{"compound": "orthorhombic SrCaAgTe₃", "space_group": "Cmcm", "method": "r²SCAN+rVV10", "interband contribution to ε2 at 0.5 eV": 17, "interband contribution to ε2 at 0.75 eV": 12, "interband contribution to ε2 at 1 eV": 9.8, "interband contribution to ε2 at 1.25 eV": 7.3, "interband contribution to ε2 at 1.5 eV": 2.8, "interband contribution to ε2 at 2 eV": 0.69}
{"compound": "monoclinic Ag₂HgSnTe₃S", "space_group": "Cm", "method": "r²SCAN+rVV10", "tin 5p occupation number per atom": 2.1, "tellurium 5s occupation number per atom": 1.8, "occupied Te 5s band center relative to the valence band maximum [eV]": -11.38, "tellurium 5p occupation number per atom": 4.6, "occupied Te 5p band center relative to the valence band maximum [eV]": -2.67, "sulfur 3p occupation number per atom": 4.8}
{"compound": "monoclinic C₇H₁₆NPSi", "space_group": "P2₁/m", "method": "r²SCAN+rVV10", "effective electron mass at 11° to the [10−1] direction [mₑ]": 2.5, "effective electron mass at 4° to the [101] direction [mₑ]": 8.7, "electron effective mass along [010] [mₑ]": 17}
{"compound": "rhombohedral CuHfNS", "space_group": "R-3m", "method": "r²SCAN shifted to the HSE06 gap", "refractive index at 589 nm (E ⊥ c)": 2.89, "refractive index for 589 nm light polarised parallel to the c-axis": 3.08}